tetragonal HfZr$_{2}$O$_{6}$ in I4/mmm (under an applied pressure of 3 GPa) was studied in DFT (PBE), where its change in volume equals -1.210 %. hexagonal MoReS$_{2}$Te$_{2}$ in P$\bar{6}$m2 (under an applied pressure of 1.5 GPa) was studied in PBE+D3(BJ), where its change in volume equals -2.728 %. Within PBE+D3(BJ), Bi2STe2 in R3m (at 1.5 GPa) is found to have a change in volume of -3.285 %. Within DFT (PBEsol), tetragonal VCoB$_{2}$ in I$\bar{4}$m2 (under an applied pressure of 5 GPa) is found to have a change in volume of -1.595 %. Within DFT (PBE), rhombohedral Na$_{2}$MgC$_{2}$O$_{6}$ in R$\bar{3}$ (under an applied pressure of 7.5 GPa) is found to have a change in volume of -8.923 %. rhombohedral BiInSb$_{2}$Te$_{6}$ in R3m (under an applied pressure of 2 GPa) was studied in PBE+D3(BJ), where its change in volume equals -4.356 %. Within DFT (PBEsol), rhombohedral calcium stannate (CaSnO$_{3}$) in R$\bar{3}$ (under an applied pressure of 12 GPa) is found to have a change in volume of -7.647 %. Within DFT (r2SCAN), rhombohedral Mg$_{2}$TiGeO$_{6}$ in R3 (under an applied pressure of 5 GPa) is found to have a change in volume of -2.541 %. Within PBE+D3(BJ), trigonal Al$_{4}$Te$_{2}$SeS in P3m1 (under an applied pressure of 4 GPa) is found to have a change in volume of -9.458 %. Within DFT (r2SCAN), tetragonal RuCu$_{2}$Al$_{6}$ in I4/mmm (under an applied pressure of 3 GPa) is found to have a change in volume of -2.557 %. Within DFT (r2SCAN), InAl2PAs2 in I-4m2 (at 0.5 GPa) is found to have a change in volume of -0.665 %. MgNiTi2O6 in R3 (at 5 GPa) was studied in DFT (PBEsol), where its change in volume equals -2.506 %. Within DFT (PBE), tetragonal InLiO in P4$_{2}$22 (under an applied pressure of 4 GPa) is found to have a change in volume of -7.080 %. Within DFT (PBE), trigonal CoAuCu$_{2}$Sn$_{4}$ in P3m1 (under an applied pressure of 1.5 GPa) is found to have a change in volume of -1.643 %. Within DFT (PBEsol), rhombohedral GaBNSb in R3m (under an applied pressure of 9 GPa) is found to have a change in volume of -6.867 %. trigonal AlYO$_{3}$ in P3m1 (under an applied pressure of 6 GPa) was studied in DFT (PBEsol), where its change in volume equals -5.910 %. tetragonal HfSn$_{3}$S$_{8}$ in P$\bar{4}$m2 (under an applied pressure of 4.5 GPa) was studied in r2SCAN+D3(BJ), where its change in volume equals -7.207 %. Within DFT (PBE), trigonal Na$_{4}$PNF$_{2}$ in P3m1 (under an applied pressure of 6 GPa) is found to have a change in volume of -14.91 %. Within r2SCAN+rVV10, tetragonal germanium monoxide (GeO) in P4/nmm (under an applied pressure of 1 GPa) is found to have a change in volume of -2.001 %. Within DFT (PBE), rhombohedral HgZnSTe in R3m (under an applied pressure of 6 GPa) is found to have a change in volume of -9.546 %. tetragonal TaVSe$_{5}$ in I4mm (under an applied pressure of 1.5 GPa) was studied in DFT (PBE), where its change in volume equals -4.086 %. hexagonal dinickel germanide (Ni$_{2}$Ge) in P6$_{3}$/mmc (under an applied pressure of 6 GPa) was studied in DFT (r2SCAN), where its change in volume equals -2.818 %. Sn3Si7C2 in P3m1 (at 8 GPa) was studied in DFT (PBEsol), where its change in volume equals -8.741 %. Within DFT (PBEsol), hexagonal CoRhAs in P$\bar{6}$2m (under an applied pressure of 4 GPa) is found to have a change in volume of -1.859 %.